Calculated properties

1. V11Ru in C2/m, Hf substituting for V (site 3 of 5), 1 in 22: MACE-MPA-0 (machine-learned potential) substitution energy E$_{sub}$ 0.95 eV
2. NiIr$_4$Ca$_2$P$_3$ in P$\bar{4}$m2, tetragonal, Ir-site Cu (CuIr) (site 3 of 3), 1 out of 12: r²SCAN substitution energy E$_{sub}$ 0.49 eV
3. Bi$_3$Sr$_2$ in C2/m, monoclinic, Bi-site Sn (SnBi) (9-fold site), 1 out of 15: PET-MAD-S 1.6 (machine-learned potential) substitution energy E$_{sub}$ 0.55 eV
4. Co$_6$Ta$_2$B in Fm$\bar{3}$m, cubic, B-site C (CB), 1 out of 4: r²SCAN+rVV10 substitution energy E$_{sub}$ 0.72 eV
5. Sr$_3$GeO$_5$ in I4/mcm, tetragonal, Ge-site Si (SiGe), 1 out of 4: PET-OMat-S (machine-learned potential) substitution energy E$_{sub}$ -3.66 eV
6. FeMnCr$_6$ in P4/mmm, tetragonal, Fe-site Ni (NiFe), 1 out of 4: PET-OMat-S (machine-learned potential) substitution energy E$_{sub}$ 0.33 eV
7. Pd4SiP in Fddd, Pb substituting for Si, 1 in 4: r²SCAN substitution energy E$_{sub}$ 1.64 eV
8. Ga$_3$ZnAu$_4$La$_2$ in C222, orthorhombic, La-site Y (YLa), 1 out of 6: r²SCAN substitution energy E$_{sub}$ 0.43 eV